DFT results

1. zinc-blende gallium phosphide (space group F-43m, No. 216), gallium vacancy adjacent to a phosphorus vacancy, charge +2, spin 1, about Cs symmetry, nucleus: P with 4 Ga at 2.36 to 2.37 Å, 7.63 Å from the atom with the most spin, mean of 2 alike: HSE06 hybrid DFT (remark: the isotropic part lacks core polarization) isotropic component of the phosphorus-31 hyperfine tensor 14.0 MHz, ³¹P dipolar HFC A_dip (A∥ = A_iso + 2A_dip) 6.53 MHz